Simulation summary

DFT (r2SCAN) predicts that Ti3Te2 (#139) has a maximum local moment m_max of 0.97 μ_B, a magnetization of 0.00 T, an abs((N_↑ − N_↓)/(N_↑ + N_↓)) at EF of 0.00 % and a min(E_non-FM) − EFM of -53 meV per magnetic atom.

r2SCAN+U predicts that Rh3Fe2LiO8 (#160) has a maximum local moment m_max of 3.94 μ_B, a magnetization of 0.00 T and a min(E_non-FM) − EFM of -73 meV per magnetic atom.

r2SCAN+U predicts that VScO3 (#73) (remark: the magnetic order is undecided) has a maximum local moment m_max of 1.56 μ_B, a magnetization of 0.42 T and a min(E_non-FM) − EFM of 0.0 meV per magnetic atom.

r2SCANh predicts that Ni5O6 (C2/m) has a maximum local moment m_max of 1.65 μ_B, a magnetization of 0.00 T and a min(E_non-FM) − EFM of -62 meV per magnetic atom.